{"formula": "La6Si2N", "sg": "P21/c", "xc": "r2SCAN", "mean Bader basin volume (La) [Å³]": 29.9, "mean Bader basin volume (Si) [Å³]": 35.1, "mean Bader basin volume (N) [Å³]": 15.5}
{"formula": "IrNiSe6", "sg": "P-1", "xc": "r2SCAN", "mean Bader basin volume (Ni) [Å³]": 14.8, "mean Bader basin volume (Ir) [Å³]": 17.0, "mean Bader basin volume (Se) [Å³]": 25.4}
{"formula": "MgFe3P4O14", "sg": "P21/c", "xc": "r2SCAN+U", "mean Bader basin volume (Mg) [Å³]": 5.6, "mean Bader basin volume (Fe) [Å³]": 9.7, "mean Bader basin volume (P) [Å³]": 2.8, "mean Bader basin volume (O) [Å³]": 13.8}
{"formula": "Ba3SrAg4", "sg": "Pm", "xc": "r2SCAN", "mean Bader basin volume (Ba) [Å³]": 33.5, "mean Bader basin volume (Sr) [Å³]": 25.1, "mean Bader basin volume (Ag) [Å³]": 38.7}
{"formula": "Sn3AsTeS", "sg": "P21/m", "xc": "r2SCAN+rVV10", "mean Bader basin volume (Sn) [Å³]": 26.4, "mean Bader basin volume (As) [Å³]": 30.8, "mean Bader basin volume (Te) [Å³]": 35.9, "mean Bader basin volume (S) [Å³]": 28.3}
{"formula": "BaNaPO4", "sg": "P3m1", "xc": "r2SCAN", "mean Bader basin volume (Na) [Å³]": 8.6, "mean Bader basin volume (Ba) [Å³]": 23.1, "mean Bader basin volume (P) [Å³]": 2.8, "mean Bader basin volume (O) [Å³]": 16.1}
{"formula": "Laves phase Ni3Ti2Si", "xc": "r2SCAN", "mean Bader basin volume (Ti) [Å³]": 10.2, "mean Bader basin volume (Ni) [Å³]": 13.3, "mean Bader basin volume (Si) [Å³]": 13.8}
{"formula": "NiFe5", "sg": "P4/mmm", "xc": "r2SCAN", "mean Bader basin volume (Fe) [Å³]": 11.8, "mean Bader basin volume (Ni) [Å³]": 11.5}
{"formula": "ZrHf2GeO8", "sg": "I-42m", "xc": "r2SCAN", "mean Bader basin volume (Hf) [Å³]": 9.9, "mean Bader basin volume (Zr) [Å³]": 9.7, "mean Bader basin volume (Ge) [Å³]": 6.8, "mean Bader basin volume (O) [Å³]": 11.8}
{"formula": "AlCu4", "sg": "I4/m", "xc": "r2SCAN", "mean Bader basin volume (Cu) [Å³]": 13.2, "mean Bader basin volume (Al) [Å³]": 7.0}
{"formula": "Bi2S3O12", "sg": "R-3c", "xc": "r2SCAN", "mean Bader basin volume (Bi) [Å³]": 18.0, "mean Bader basin volume (S) [Å³]": 3.6, "mean Bader basin volume (O) [Å³]": 17.6}
{"formula": "Au2InSb", "sg": "P-6m2", "xc": "r2SCAN", "mean Bader basin volume (Au) [Å³]": 23.3, "mean Bader basin volume (In) [Å³]": 20.0, "mean Bader basin volume (Sb) [Å³]": 25.0}